First-principles data

Within revPBE, Ni4CuAuIn6 in Immm (remark: doubtful: it includes the strain energy of another functional's geometry) is found to have an excess enthalpy over a mechanical mixture of Cmmm Ni2AuIn3 and Cmmm Ni2CuIn3 of 5.465 meV atom⁻¹.